Computed values

rhombohedral LaFeO3 (R-3c), -2.4% biaxial strain in the (0001) plane by r2SCAN+rVV10 -> net magnetization 0.91 μ_B/atom; vs measured: unstrained LaFeO3 (orthorhombic perovskite, Pnma): saturation moment per atom = 0.0088 μB (single crystal, in a saturating field, weak ferromagnetic moment of canted antiferromagnet, bulk)
Mn3ZnC (Pm-3m) by LDA (VWN) -> net magnetization 1.41 μ_B/atom; vs measured: saturation moment per atom = 0.948 μB (perovskite, printed per Mn atom)
CoAg2Cu (P4/mmm) by HSE12s -> net magnetization 0.65 μ_B/atom
tetragonal titanium telluride (TiTe<sub>2</sub>) (I4/mmm) by r2SCAN+SOC -> net magnetization 0.46 μ_B/atom
orthorhombic MoIn<sub>2</sub>SbO<sub>8</sub> (Cmmm) by M06-SX (remark: not the ground state) -> net magnetization 0.08 μ_B/atom
tetragonal Mn<sub>2</sub>Pt<sub>3</sub> intermetallic (I4/mmm) by PBEsol+SOC (remark: not the ground state) -> net magnetization 1.63 μ_B/atom
tetragonal calcium rhodium cobalt phosphide (CaRhCoP<sub>2</sub>) (I-4m2) by DFT (LDA) -> net magnetization 0.13 μ_B/atom
cubic PtFe<sub>2</sub> intermetallic (Fm-3m) by HSE12s -> net magnetization 2.66 μ_B/atom
hexagonal PrHI<sub>2</sub> (P6<sub>3</sub>/mmc) by HSE12s -> net magnetization 0.50 μ_B/atom
Ag2RuBr6 (R-3) by r2SCAN+rVV10 -> net magnetization 0.22 μ_B/atom
tetragonal manganese platinum carbide (Mn<sub>3</sub>PtC) (P-4m2) by DFT-r2SCAN -> net magnetization 0.00 μ_B/atom
cubic TiRhCuGa intermetallic (F-43m), fixed TiRhCuSn cell by DFT-r2SCAN -> net magnetization 0.00 μ_B/atom
cubic Cu<sub>3</sub>Ni intermetallic (Fm-3m), fixed Cu<sub>3</sub>Al cell by DFT-r2SCAN -> net magnetization 0.00 μ_B/atom
RuCo2Ga (Fm-3m) by WC -> net magnetization 1.05 μ_B/atom
orthorhombic magnesium vanadium oxide (MgVO<sub>3</sub>) (Cmcm), under biaxial strain of -0.8% in the (100) plane by DFT-r2SCAN -> net magnetization 0.20 μ_B/atom
monoclinic titanium manganese germanide (Ti<sub>5</sub>Mn<sub>3</sub>Ge<sub>4</sub>) (C2/m) by mBEEF (remark: doubtful) -> net magnetization 0.42 μ_B/atom
trigonal WV<sub>3</sub>S<sub>6</sub>Te<sub>2</sub> (P3m1) by optB86b-vdW -> net magnetization 0.20 μ_B/atom
Ca2Co3Au (R-3m) by DFT-HSE06 -> net magnetization 0.72 μ_B/atom
tetragonal MnCo2AuN (P4/mmm) by r2SCAN+rVV10 -> net magnetization 1.37 μ_B/atom
tetragonal sodium gallium vanadium oxide (NaGaVO<sub>4</sub>) (I-4) by DFT-PBEsol -> net magnetization 0.14 μ_B/atom
tetragonal barium lanthanum iron oxide (BaLaFeO<sub>4</sub>) (I4mm) by DFT-r2SCAN -> net magnetization 0.68 μ_B/atom
ilmenite TiFeO<sub>3</sub> (R-3) by DFT-HSE06 -> net magnetization 0.80 μ_B/atom
tetragonal Zr<sub>2</sub>VIn intermetallic (P4/mmm), fixed Zr<sub>2</sub>TaIn cell by DFT-HSE06 (remark: doubtful) -> net magnetization 0.44 μ_B/atom
MnTl12 (Im-3) by AM05 -> net magnetization 0.30 μ_B/atom
tetragonal CoNiZn<sub>2</sub> intermetallic (P4/mmm) by r2SCAN+rVV10 -> net magnetization 0.37 μ_B/atom
monoclinic Ta<sub>2</sub>Ti<sub>2</sub>CN<sub>3</sub> (Pm), fixed Ta<sub>2</sub>W<sub>2</sub>CN<sub>3</sub> cell by DFT-r2SCAN -> net magnetization 0.29 μ_B/atom
orthorhombic CoAu<sub>2</sub>CuSn<sub>2</sub> intermetallic (Immm), +1.5% uniaxial deformation along [100] by TASK (remark: not the ground state; doubtful: the run may have ended in a false, metastable or unconverged electronic or spin state) -> net magnetization 0.26 μ_B/atom
FeRu3Al4 (P4/mmm) by SCAN -> net magnetization 0.30 μ_B/atom
tetragonal Mn<sub>4</sub>Pd intermetallic (I4/mmm) by PBEsol+SOC (remark: not the ground state) -> net magnetization 0.47 μ_B/atom
2H-VTe2 (P63/mmc) by SCAN -> net magnetization 0.34 μ_B/atom
hexagonal vanadium molybdenum selenide (VMoSe<sub>4</sub>) (P-6m2) by HSE12s -> net magnetization 0.17 μ_B/atom
tetragonal strontium manganese germanide (SrMnGe) (P4/nmm) by AM05 -> net magnetization 0.72 μ_B/atom